First-principles data

r2SCAN+rVV10 run on Ga2BiSb (#122) finished: E_surf for the lowest-energy termination of the most easily formed face = 0.54 J/m2
PBEsol run on Ti4AlBi2 (#140) finished: E_surf for the lowest-energy termination of the most easily formed face = 0.55 J/m2, work function ϕ of the energetically favoured termination of the easiest-to-form crystal face = 4.59 eV
r²SCAN run on Ta5Ru3 (Cmmm) finished: E_surf for the lowest-energy termination of the most easily formed face = 2.42 J/m2, work function ϕ of the energetically favoured termination of the easiest-to-form crystal face = 4.59 eV
r²SCAN run on Sc2Au2Sn (#127) finished: E_surf for the lowest-energy termination of the most easily formed face = 1.19 J/m2
r²SCAN run on La3Al (#221) finished: E_surf for the lowest-energy termination of the most easily formed face = 0.78 J/m2, work function ϕ of the energetically favoured termination of the easiest-to-form crystal face = 3.05 eV
r²SCAN run on Y3FeAl3Si2 (#189) finished: E_surf for the lowest-energy termination of the most easily formed face = 1.25 J/m2
r²SCAN run on Zr8ON2 (#12) finished: E_surf for the lowest-energy termination of the most easily formed face = 1.57 J/m2, work function ϕ of the energetically favoured termination of the easiest-to-form crystal face = 3.53 eV
r2SCAN+rVV10 run on CuSbTe (#12) finished: E_surf for the lowest-energy termination of the most easily formed face = 0.18 J/m2, work function ϕ of the energetically favoured termination of the easiest-to-form crystal face = 4.02 eV